## Sc2S2Se in Immm, (100) surface, 11.1 Å film
MACE-MPA-0 (machine-learned potential) results
surface energy per unit area: 0.92 J m-2

## FeCo$_{3}$Pd$_{2}$ in P$\bar{3}$m1, No. 164, (10$\bar{1}$0) face, 6.8-Å-thick slab
HSE06 hybrid DFT results
remark: doubtful: it includes the strain energy of another functional's geometry
surface energy per unit area: 1.67 J m-2

## Ba$_{3}$Ge$_{4}$ in Immm, No. 71, (010) face, 5.0-Å-thick slab
GGA-PBEsol results
surface energy per unit area: 0.77 J m-2

## Cd$_{2}$HgS$_{2}$Te in Imm2, No. 44, (010) face, 12.9-Å-thick slab
HISS results
remark: doubtful: it includes the strain energy of another functional's geometry
surface energy per unit area: 0.42 J m-2

## RhCo$_{2}$ in P4/nmm, No. 129, (100) face, 6.5-Å-thick slab
r2SCAN meta-GGA results
remark: doubtful: it includes the strain energy of another functional's geometry
surface energy per unit area: 2.43 J m-2

## CaIn2Ga2 in I4/mmm, (100) surface, 6.8 Å film
r2SCAN meta-GGA results
surface energy per unit area: 0.60 J m-2

## MgCdSSe in Pmn2$_{1}$, No. 31, (100) face, 6.2-Å-thick slab
r2SCAN+rVV10 results
remark: doubtful: it includes the strain energy of another functional's geometry
surface energy per unit area: 0.58 J m-2

## Ir$_{8}$Pt in I4/mmm, No. 139, (101) face, 13.9-Å-thick slab
GGA-PBEsol results
surface energy per unit area: 3.22 J m-2

## BaSn$_{2}$Ge$_{2}$ in I4/mmm, No. 139, (100) face, 7.4-Å-thick slab
HSEsol results
remark: doubtful: it includes the strain energy of another functional's geometry
surface energy per unit area: 0.42 J m-2

## Ag$_{5}$Cu$_{4}$ in P$\bar{3}$m1, No. 164, (10$\bar{1}$1) face, 9.5-Å-thick slab
r2SCAN meta-GGA results
surface energy per unit area: 1.05 J m-2

## CaY$_{2}$O$_{2}$ in I4/mmm, No. 139, (100) face, 3.9-Å-thick slab
SevenNet-0 (machine-learned potential) results
surface energy per unit area: 0.60 J m-2

## Nb$_{2}$PdSi$_{2}$ in P4/mbm, No. 127, (101) face, 12.7-Å-thick slab
PET-MAD-S 1.6 (machine-learned potential) results
surface energy per unit area: 2.39 J m-2

## CaCuZnAl in R3m, No. 160, (11$\bar{2}$0) face, 4.2-Å-thick slab
GGA-PBEsol results
surface energy per unit area: 1.13 J m-2

## Ti$_{5}$Rh$_{4}$Pt in P4/mmm, No. 123, (101) face, 11.4-Å-thick slab
PET-MAD-S 1.6 (machine-learned potential) results
surface energy per unit area: 2.27 J m-2

## Zr6C5O in C2/m, (010) surface, 9.9 Å film
r2SCAN meta-GGA results
surface energy per unit area: 3.94 J m-2

## Au$_{2}$SbTe in R$\bar{3}$m, No. 166, (11$\bar{2}$0) face, 6.1-Å-thick slab
GGA-PBEsol results
surface energy per unit area: 0.58 J m-2